crystal	symmetry	case	theory	remark	result
adsorbate-free AlN(10$\bar{1}$0)	-	ordered monolayer of the alcohol C10H5F17O (R-OH → RO* + H*, R = 1H,1H,2H,2H-perfluorodecyl, H* on a surface anion), 3.24 molecules per nm², 1 per cell	BEEF-vdW on rev-vdW-DF2 geometries	this kind of calculation missed its lab check; such changes were mostly too negative	work function change upon coating (vacuum level shift, no band bending) 1.83 eV
(2×1)-reconstructed Si(001) slab with the remaining surface sites capped by Cl atoms	-	reaction Si2Cl6(g) → Si2Cl5* + Cl* (dissociative adsorption) at the two atoms of one dimer (bare Si and bare Si), 2.36 nm² cell	transition-state theory on HSE06-D3(BJ)//r2SCAN+rVV10	r2SCAN+rVV10 missed its lab check on barriers	base-10 log of the elementary-step rate constant, in s⁻¹, from the adsorbed initial state at 800 °C 9.8; base-10 log of the elementary-step rate constant, in s⁻¹, from the adsorbed initial state at 1000 °C 10.2
sapphire (Al$_2$O$_3$)	-	C-for-Al substitution, net spin 1 μB at charge +2 and 0 μB at charge +1	hybrid DFT (HSE06)	from an extrapolated curve; such values missed their lab check	reorganisation energy λ for q = +2, starting at the q = +1 equilibrium geometry 1.20 eV; HR factor, q = +2, starting at the q = +1 geometry 18
aqueous cleavage of the Si-O bond of SiF$_3$-OSi(CH$_3$)$_3$ (a cluster model of a silylated oxide or low-k film) by water	-	3 further explicit waters, in pure water, associative path	ωB97M-V/SMD//B3LYP-D4	this method missed its lab check	E$_{el}$(TS2, H transfer) − E$_{el}$(separated reactants) -23.9 kJ/mol
cubic Al$_4$Sb$_3$As	P$\bar{4}$3m, no. 215	Zn interstitial, an ordered alloy	DD-RSH-CAM	a lower state may be missing; spin-orbit coupling matters here, and is left out; this method missed its lab check	transition level ε(0/+) measured from the VBM 0.81 eV; transition level ε(0/+) measured down from the CBM 0.66 eV
isolated Mo adatom on Mo(110) with 0.25 ML of Ir substituted into the surface layer	-	-	r2SCAN+rVV10	the added element's arrangement is assumed	ΔE$_{ex}$ (exchange with a surface atom) -0.434 eV
HfF4(-111)	-	reaction Hf* + F* + Hacac(g) → Hf(acac)* + HF(g) at a top Hf atom (originally bonded to 6 F), 1.78 nm² cell	HSE06-D3(BJ)//r2SCAN+rVV10	not checked against measurements	ligand-uptake reaction energy -0.87 eV
the reaction Ru(acac)2(CO)2(g) + AlH(CH3)2(g) → RuAl(s) + 2 CHCCCH(g) + 6 CO(g) + 17/2 H2(g)	-	acac: acetylacetonate	ωB97M(2) with measured sublimation enthalpies and rev-vdW-DF2's formation energy of the solid	the same calculation in ωB97M-V missed its lab check	change in enthalpy on reaction, ΔH, at 298 K 13.55 eV
a 2-atom Mo cluster on bare monoclinic ZrO2(-111)	-	-	r2SCAN+rVV10	this method missed its lab check; reactions weren't searched for, so a lower one may exist	ΔE (surface-bond-breaking vs lowest-energy intact configuration) 0.05 eV
Ru(MeCp)2 adsorbed on Ru(0001) precovered with 1.3 (MeCp) per nm²	-	1.59 nm² cell	rev-vdW-DF2	-	net Bader charge of the adsorbate -0.07 e; ΔΦ$_{ads}$ -0.67 eV; highest-frequency harmonic mode of the adsorbate 3146 1/cm
bixbyite In2O3	Ia-3	Pb on In's site, C2-symmetric In site, charge +1, no free-carrier scattering, 1e20 defects/cm³	PBEsol (partly with r2SCAN force constants) + T-matrix and Boltzmann transport	the same calculation in r2SCAN missed its lab check on dopants that give free carriers; the defect's scattering is probably a little low	lattice thermal conductivity κ$_L$ at 200 K 19.3 W/m-K; lattice thermal conductivity κ$_L$ at 400 K 8.68 W/m-K; lattice thermal conductivity κ$_L$ at 600 K 5.86 W/m-K
amorphous 1:2:1 indium-gallium-zinc oxide	-	O atom (of a hydroxyl; neighbours Ga at 1.93 Å (which has 5 O), Ga at 1.93 Å (4 O); H at 0.970 Å; 0.97 Å from the defect) at interstitial H (charge +1; as a hydroxyl; nearest metals Ga at 2.5 Å, Ga at 2.5 Å, Zn at 2.9 Å, In at 3.0 Å and In at 4.0 Å)	r2SCAN with a full core hole	such values missed their lab check; a learned potential made the glass; includes a lasting rearrangement of the glass	O K-edge XANES onset shift (same atom, with defect minus without) 1.85 eV; O K-edge absorption centroid shift relative to the same atom without the defect 0.84 eV
gas-phase insertion reaction of GeH$_2$ with B(CH$_3$)$_3$ giving CH$_3$B(CH$_3$)GeH$_2$CH$_3$	-	-	PW6B95-D3(BJ)//ωB97X-D3(BJ)	the same calculation in ωB97M-V missed its lab check on activation energies	relative enthalpy ΔH of the singlet TS in step 2 of 2 at 298 K (separated reactants as zero) -58.2 kJ/mol
InGaZnO$_4$ (amorphous, surface OH: 6.9 nm⁻²)	-	band of the C-C stretch of CH3 bonded to C (mixed with the rock of CH3 bonded to C; antisymmetric N-C stretch of CH2 bonded to C and N; the higher in wavenumber of 2 such; one mode per cell) at the reacting site before the step O-SiH2(NEt2)* + H2O → O-SiH2(OH)* + HNEt2 (earlier: SiH2(NEt2)2 binds at O-H and loses NEt2 as HNEt2), 1.2 nm² cell	r2SCAN+rVV10	one small patch, and a learned potential made the glass	bond length averaged over the stretching bonds 1.521 angstrom; Cartesian harmonic force constant k coupling the two atoms along their bond 18.3 eV/Å²; share of the assigned vibration in the band 48 %
amorphous Ga-Zn-O with Ga:Zn = 1:2	-	Ga atom (bonded to 4 O at 1.85 to 1.89 Å), defect-free, quenched sample 7	HSE06 on r2SCAN geometries	such values missed their lab check; a learned potential made the glass; the sign means little, as η is near 1	C_Q (e²qQ/h) of ⁷¹Ga -10.9 MHz
m-HfO$_2$	-	Rh interstitial, charge +2, spin 1/2, about Ci symmetry, nucleus: Hf with 7 O at 2.02 to 2.29 Å, 4.72 Å from the atom with the most spin, mean of 2 alike	hybrid DFT (HSE06)	hardly checked against measurements for such a metal; the isotropic part lacks core polarization	¹⁷⁷Hf Fermi contact hyperfine interaction 6.84 MHz; axial part (A∥ − A$_{iso}$)/2 of the ¹⁷⁷Hf hyperfine tensor 1.23 MHz